First-principles data

- trigonal Bi1 Ga1 O6 Te1(11-20) surface (P312), thickness t = 10.4 Å: DFT (r2SCAN) ionization potential 7.31 eV